CH2CHCCCHCHC/Ir(100) adsorption system by optB88-vdW//rev-vdW-DF2 (remark: the same calculation in rev-vdW-DF2 missed its lab check) => formation energy referenced to gas-phase CH4 and H2 5.65 eV
interstitial Cl in amorphous In-Ga-Zn-O with an In:Ga:Zn atomic ratio of 2:3:1, for EF at the CB minimum and ½Cl2 as the reservoir, at the position where Cl settles at charge -1 as chloride, with bond distances to In of 2.57, 2.65 and 2.76 Å by DFT-r2SCAN (remark: a learned potential made the glass; not checked against measurements; one site in one model) => E^f (q = -1) -1.01 eV
H_i close to the Si(001)–SiO2 boundary, 2.7 Å into a-SiO2 from interface 1, 1 O neighbours at q = +1, 1 Si neighbours at q = -1, EF = E_VBM(Si), vs. H2 molecules by HISS (remark: one site in one model; its depth differs with its charge; not checked against measurements) => defect formation energy E_f for q = +1 0.85 eV
atomic Si adsorbed on Ru/Si-terminated CsCl-type RuSi(110) precovered with 6.2 C per nm², 0.97 nm² of surface per periodic cell by rev-vdW-DF2 (remark: this method missed its lab check on clean surfaces; the surface itself rearranges; may include a further rebuilding of the surface) => formation energy referenced to gas-phase SiH4 and H2 0.13 eV, change in adsorbate binding energy from the clean surface (positive = weakened, negative = strengthened) 0.22 eV
CH2CHCH2 adsorbed on Si-terminated PtSi(011) (axes b < a < c) with 15.8 Si per nm² adsorbed beforehand, 1.58 nm² of surface per periodic cell by RPBE//rev-vdW-DF2 (remark: the same calculation in rev-vdW-DF2 missed its lab check on clean surfaces; the surface itself rearranges; the search may have missed a lower arrangement of the layer) => formation energy referenced to gas-phase CH4 and H2 2.89 eV, change in adsorbate binding energy from the clean surface (positive = weakened, negative = strengthened) 0.21 eV
In substituting for Al near the a-Al2O3/a-InGaZn4O7 interface, 5.1 Å into the amorphous Al2O3 from interface 2, at a site bonded to 5 O, Fermi level at the VBM of amorphous InGaZn4O7, against tetragonal In and fcc Al by DFT-HSE06 (remark: one site in one model; a hybrid's energy for a metal is a doubtful reference; not checked against measurements) => defect formation energy E_f for q = 0 4.23 eV
C interstitial near the amorphous HfO2/amorphous In3GaZn2O8 interface, 0.9 Å into the amorphous In3GaZn2O8 from interface 2, bonded to 3 O at charge +4, bonded to 1 In + 2 O at charge +2, Fermi level at the VBM of amorphous In3GaZn2O8, against graphite by DFT-r2SCAN (remark: one site in one model; includes a wider rearrangement of the stack; not converged with the cell's size; not checked against measurements) => defect formation energy E_f for q = +3 -1.19 eV
OH on Cp-precovered Rh(111) (1.3 Cp/nm²), 1.57 nm² of surface per periodic cell by optB88-vdW//rev-vdW-DF2 (remark: the same calculation in rev-vdW-DF2 missed its lab check on clean surfaces) => formation energy referenced to gas-phase H2O and H2 -0.08 eV
oxygen vacancy (V_O) in amorphous indium titanium oxide with In:Ti = 5:1, site mean, EF set to the CBM, μ = ½E(O2) by DD-PBE0 (remark: a learned potential made the glass; not checked against measurements; single trapped electrons weren't searched, and may be lower in hybrids) => E^f (q = +2) 3.28 eV
CH3CHOH on CH2CHCH2/Mo(110) at a precoverage of 2.7 CH2CHCH2/nm², 1.12 nm² of surface per periodic cell by r2SCAN+rVV10//rev-vdW-DF2 (remark: the same calculation in rev-vdW-DF2 missed its lab check on clean surfaces) => ΔE_form with CH4, H2O and H2 gases as the energy reference 1.49 eV, change in adsorbate binding energy from the clean surface (positive = weakened, negative = strengthened) 0.45 eV
atomic H adsorbed on Al-terminated γ-TiAl(110) precovered with 4.4 N(CH3)2 per nm², 1.37 nm² of surface per periodic cell by r2SCAN+rVV10//rev-vdW-DF2 (remark: the same calculation in rev-vdW-DF2 missed its lab check on clean surfaces; the slab's lower magnetic state isn't used) => ΔEf (vs. H2(g)) -0.90 eV, change in adsorbate binding energy from the clean surface (positive = weakened, negative = strengthened) -0.26 eV
CCNH/Pt(111) adsorption system by optB88-vdW//rev-vdW-DF2 (remark: the same calculation in rev-vdW-DF2 missed its lab check) => ΔE_form with CH4, NH3 and H2 gases as the energy reference 3.41 eV